Ba2TeSe (R-3m), (10-11) surface, ending in half a plane of Te over Ba, from the bulk band edges by r²SCAN+rVV10 → electron affinity 3.11 eV
polar orthorhombic hafnium(IV) oxide (Pca2₁, #29), N_{O} defect, crystallographic site 4a located at 0.13, 0.43, 0.36 by r²SCAN with HSE06 band edges (remark: further charges may be stable) → emission width at 300 K (electron capture at charge 0) 0.69 eV
Ni3Se4O10Cl2 (C2/m), (010) surface, ending in 3 O over Ni, from the bulk band edges by r²SCAN+U → electron affinity 3.31 eV
ordered Hf₀.₅Zr₀.₅O₂ (Pc, #7), W_{Hf}–Sr_{Hf}, ordered arrangement of the alloy atoms by r2SCAN → transition level above valence band (0/-1) 2.81 eV, transition level above valence band (-1/-2) 3.22 eV, transition level above valence band (-2/-3) 4.19 eV